GGA-PBE gives a cubic SnS2(001) slab [#227] (13.2 Å thick layer) a ⟨dNN⟩ of 2.556 angstrom, a film thickness (nucleus to nucleus) of 11.05 angstrom and a min. internuclear distance of 2.487 angstrom.